{"compound": "(100)-oriented ZnSrBaP2 surface", "space_group": "Cmc2_1", "system": "8.5 Å thick", "method": "HSE06", "calculated direct band gap [eV]": 1.266}